DFT results

Zn7S3Te4 (Imm2), strained +4.5% in shear between [001] and [100] by Stillinger-Weber (force field) → energy relative to the unstrained structure 5.653 meV/atom, shear stress component 1.619 GPa
HfZrTa2Si2 (Cm) by HSE03 → electronic DOS in a window of about ±0.2 eV centered on the Fermi energy 0.474 states/eV per atom
Zr2AgCu (P4mm) by LAK → calculated bandgap 0.00 eV
TiSi5C6 (P3m1) by PET-OMAD-S (machine-learned potential) → formation energy -0.20 eV per atom
GaNbO4 (F-43m) by SevenNet-0 (machine-learned potential) → formation energy -2.26 eV per atom
BaIn2S2Se2 (Cccm) by MACE-MPA-0 (machine-learned potential) → lowest q = 0 optical phonon frequency ν_opt (minus sign if imaginary) 40.02 cm-1
AlB4N5 (R3m), at 20 GPa by PET-OMAD-S (machine-learned potential) → mean phonon thermal conductivity κph at a temperature of 300 K 218.6 W/(m·K), basal-plane (⊥ c) lattice thermal conductivity at T = 300 K 292.2 W/(m·K), κl,avg (300 K, no isotope scattering) 264.6 W/(m·K)
ordered Ga0.5Al0.5N (R3m), +1% uniaxial deformation along [11-20], cell otherwise fixed by HSE → calculated bandgap 3.92 eV
Cu2SnSSe2 (Cmc21) by r2SCAN0 → calculated lowest direct bandgap 1.344 eV
NbMoSeTe3 (P3m1) by PBEsol+SOC → magnetization M 0.01 μB per atom
cubic CdS (F-43m), (111)-plane biaxial strain: +1% by Stillinger-Weber (force field) → energy relative to the unstrained structure 2.114 meV/atom, direction-averaged in-plane stress σip (positive for tension) 1.344 GPa
LiSr2O6I (R-3) by GGA-PBEsol → formation energy -2.01 eV per atom